Formula  Symmetry  System  Theory  Remark  Result
Sr-Zr co-doped wurtzite AlN with 8.33% Sr and 8.33% Zr on the cation sites  -  fully relaxed, single Al40Sr4Zr4N48 SQS  r2SCAN  -  static permittivity perpendicular to c (at fixed strain) 9.42; static permittivity along c (at fixed strain) 11.85
O transfer to the surface (RuO4* → RuO3* + O*) on the Al-terminated RuAl(100) slab with a preadsorbed Ru layer of 22.3 atoms nm⁻²  -  periodic surface cell of 1.07 square nanometres  optB88-vdW//rev-vdW-DF2  the same calculation in rev-vdW-DF2 missed its lab check on clean surfaces' barriers; the program warned about an electronic state; it may split as it lands; the surface itself rearranges; the layer rearranges into a lower form than its reference; the layer is metastable  activation barrier from the adsorbed reactant 1.00 eV
HfO2:Mn (Pca2₁, 3.12% cation-site substitution, 1.56% of O sites vacant for charge balance)  -  fully relaxed, single Hf31MnO63 SQS  PBEsol  not checked against measurements  Hill bulk modulus 212 GPa; Hill shear modulus 106 GPa
Co at the Σ3 (111) symmetric tilt boundary about [1-10] in bcc W  -  interstitial impurity, 5.75 impurity atoms per nm²  PBEsol+SOC + Landauer transport  the same calculation in r2SCAN missed its lab check on pure metals' clean boundaries; may not be converged  specific resistance added to the clean boundary's -0.21 fΩ m²; specific resistance 1.23 fΩ m²; mean electron reflection probability 49.3 %; Landauer conductance per area 0.4013 ×10¹⁵ S/m²
monoclinic Hf1 O4 Zr1  Pc  pair made of Al replacing Hf and Al replacing Zr, polar orthorhombic phase, Hf and Zr in alternate (001) planes, charge -2, atom: Al with 6 O at 1.90 to 2.11 Å, part of the defect  PBEsol ΔSCF on r2SCAN geometries  such values missed their lab check, which had only other elements  core-level Al 2p binding-energy shift (relative to Al on Hf's site at charge -1) -0.20 eV
cubic Mo  Im-3m  free-standing (110) nanofilm (thickness 0.67 nm), 3 monolayers, 300 K, transport along [001]  r2SCAN  not checked against measurements  ballistic conductance per width 12.8 G₀/nm; ballistic conductance per cross-sectional area 1.48 ×10¹⁵ S/m²; ratio to the bulk's ballistic conductance per area 1.21; ratio to the bulk's conductivity (at the same constant relaxation time) 1.00
adsorbate-free amorphous HfO2  -  reaction Hf* + HCOOH(g) → Hf(HCOO)* + H* (on O) at a top Hf atom (originally bonded to 5 O), in-plane supercell area: 1.19 nm2  RPBE//r2SCAN+rVV10  not checked against measurements; one patch of a glass that a learned potential made  reaction energy of the ligand's uptake -1.60 eV
the aqueous cleavage of the Si-N bond of SiF-NH at a corner of the cage Si4(NH)6, whose other corners bear H (a cluster model of silicon nitride) by water (helped by H3PO4)  -  3 further explicit waters, etchant at 1 mol/L, associative path  ωB97M-V/C-PCM//B3LYP-D4  this method missed its lab check  Gibbs energy of the product complex relative to the separated reactants (25 °C) -115.4 kJ/mol
cleavage of the Si-N bond in SiF3-NHSiH3 (a Si3N4 model cluster) by aqueous F⁻  -  1 further explicit water, etchant at 1 mol/L, associative path  LC-ωPBE-D3(BJ)/SMD//B3LYP-D4  this method missed its lab check; the change with temperature is unreliable; another path, with a much lower barrier, may be taken instead; with so few waters the separated reactants lie too high, so the etchant seems too reactive; ωB97M-V's Si-N barriers are far below those from measured etch rates  log10 of the Eyring rate per bond in s⁻¹ (80 °C, 1 mol/L of etchant) 2.6
Be-alloyed rock-salt MgO containing 4 Be in place of Mg per 16 formula units  -  single quasirandom supercell with P1 symmetry at zero stress, pseudocubic axes a, b, c from shortest to longest  PBEsol  the same calculation in PBEsol on the r2SCAN+rVV10 structure missed its lab check  optical permittivity along a 3.19; optical permittivity along b 3.20; optical permittivity along c 3.19
borophosphosilicate glass with a 3:2:14 molar ratio of boron to phosphorus to silicon (model composition Si28B6P4O75)  -  reaction P-O + H2O → P-OH + H-O of one molecule with one P-O bond, attack on the P of one PO4 unit, at a 1.58 Å bond selected for a low-lying product, leaving O shared by 1 P and 1 Si at an angle of 122°  r2SCAN+rVV10  barely checked against measurements; the glass is a bond-switching model; other bonds change too; probably about 0.2 eV too low, to judge by coupled cluster on molecules  transition-state energy (relative to the free gas and the empty glass) 1.20 eV; activation barrier (from the molecule's lowest state beside the bond) 1.82 eV
non-crystalline In–Ga–Zn oxide with [In]:[Ga]:[Zn] = 2:2:1  -  O atom (neighbours Ga at 1.82 Å (which has 4 O), Ga at 1.97 Å (4 O), In at 2.13 Å (6 O), Zn at 2.30 Å (5 O)), non-defective cell, melt-quench realization 4, spectrum broadened by 1 eV, photon energies calibrated using the experimental ZnO peak  r2SCAN with half a core hole  such values missed their lab check; a learned potential made the glass  onset of the O K-edge absorption (where the cross-section reaches 0.25 Mb) 532.74 eV; centroid of the O K-edge absorption (over 528 to 548 eV) 539.46 eV; peak energy of the O K-edge absorption (1st of 4 peaks) 534.6 eV; peak energy of the O K-edge absorption (2nd of 4 peaks) 539.4 eV; peak energy of the O K-edge absorption (3rd of 4 peaks) 543.2 eV; peak energy of the O K-edge absorption (4th of 4 peaks) 545.6 eV
beta-Ga2O3  -  C replacing O, charge +1, spin 1/2, on the O site with 3 Ga at a mean 1.87 Å, about Cs symmetry, nucleus: Ga with 3 O at 1.83 to 1.91 Å and 1 C at 1.97 Å, 1.97 Å from the atom with the most spin, mean of 2 alike  HSE06  this charge is never the stable one; the isotropic part lacks core polarization  isotropic ⁶⁹Ga hyperfine coupling a -9.79 MHz; axial ⁶⁹Ga hyperfine coupling b (A∥ = a + 2b) 10.6 MHz
InGaZnO4 in the amorphous phase  -  O atom (bonded to 3 In at 2.07 to 2.21 Å), sample 6, generated by quenching, no defect introduced  r2SCAN with semicore states  such values missed their lab check; a learned potential made the glass  quadrupole coupling C_Q of ¹⁷O 4.26 MHz
aqueous-phase reaction of the [BF3-F]⁻ anion with water to break the B-F bond  -  microsolvated by 3 additional waters, in pure water, direct adduct-free channel  ωB97M-V/SMD//B3LYP-D4  this method missed its lab check  Gibbs energy of the reactant complex relative to the separated reactants (25 °C) 18.3 kJ/mol; Gibbs energy of the transition state relative to the separated reactants (B-O forms and B-F breaks, 25 °C) 132.5 kJ/mol; Gibbs energy of the product complex relative to the separated reactants (25 °C) 41.0 kJ/mol
tetragonal Ni2 Sc1 Si2  I4/mmm  orientation-averaged, single crystal, diffuse surface scattering (p = 0)  r2SCAN + a Boltzmann size-effect model  not checked against measurements; its bulk resistivity comes from a calculation that missed its lab check  square-wire resistivity at 295 K (5 nm wide) 37.4 μΩ cm; square-wire resistivity at 295 K (10 nm wide) 27.3 μΩ cm; square-wire resistivity at 295 K (20 nm wide) 22.2 μΩ cm; square-wire resistivity at 295 K (50 nm wide) 19.2 μΩ cm
Ga-Lu co-doped wurtzite AlN with 4.17% Ga and 4.17% Lu on the cation sites  -  zero stress, single Al44Ga2Lu2N48 SQS, monodomain state  r2SCAN  the same calculation in r2SCAN+rVV10 missed its lab check  piezoelectric constant d33 5.5 pm/V; piezoelectric constant d31 -2.3 pm/V; piezoelectric constant d15 -2.7 pm/V; piezoelectric constant d33,f of a clamped film (along c) 4.14 pm/V
free film of brookite (Pbca) TiO2  -  bare, from bulk and surface energies alone  PBEsol on r2SCAN+rVV10 geometries  the same calculation in r2SCAN+rVV10 missed its lab check; probably wrong, as the bulk phases come out in the wrong order  thickness above which it is more stable than the rutile (P42/mnm) phase (at that phase's density) 2.3 nm
a-SiO2 functionalized with OH at 4.1 groups/nm²  -  C atom (in C11H24HfN3; bonded to 3 H and N; one of 6 alike) of reacted HfCp(NMe2)3 (turned into C11H24HfN3 (with H from the slab, on O)), surface coverage 0.69 nm⁻²  PBEsol ΔSCF on r2SCAN+rVV10 geometries  not checked against measurements; one small patch, and a learned potential made the glass; the surface is metastable, as it has a lower form; other products may be lower  core-level C 1s binding-energy shift (relative to C bonded to 3 H and N in gaseous HfCp(NMe2)3) -0.35 eV
splitting of OCCHCO* into co-products CHCO* and CO* on the (10-11) face of ruthenium  -  -  r2SCAN+rVV10//rev-vdW-DF2  not checked against measurements  reaction energy (each species adsorbed separately) -0.35 eV
gaseous InMe(hfac)⁻  -  singlet, anion of: (hexafluoroacetylacetonato)(methyl)indium  PBE0-D3(BJ)//ωB97X-D3(BJ)  -  electronic energy of the triplet relative to the singlet 0.45 eV
the first intermediate in the aqueous cleavage of the Si-O bond of Si(OH)3-OSi(OH)3 (a cluster model of SiO2) by HF2⁻ with NH4⁺  -  3 further explicit waters, etchant at 1 mol/L, its parts already together, associative path; at this point: adduct  ωB97M-V/SMD//B3LYP-D4  -  Si-O Wiberg bond order (bond to the leaving group) 0.57; intrinsic atomic orbital charge on the central Si 1.91 e; intrinsic atomic orbital charge on the leaving O -1.05 e; Si-F Wiberg bond order (new bond) 0.48
gaseous MoC4F6O4, the monomer of Mo2(O2CCF3)4  -  from the crystal with space group P-1, 1 formula unit per primitive cell  rev-vdW-DF2  -  dipole moment 0.26 D; lowest harmonic wavenumber 9 cm-1
dissociation of adsorbed Ti(CH3) into Ti(CH2)* and H* on Si-terminated C54 TiSi2(111)  -  -  harmonic transition-state theory on optB88-vdW//rev-vdW-DF2  the same calculation in rev-vdW-DF2 missed its lab check on barriers; the barrier may be too low, as DFT didn't follow the whole path  log10 of the forward rate constant in s⁻¹ (200 °C) -1.3; log10 of the forward rate constant in s⁻¹ (300 °C) 0.9; log10 of the forward rate constant in s⁻¹ (400 °C) 2.4; log10 of the backward rate constant in s⁻¹ (300 °C, per site at unit coverages) 4.4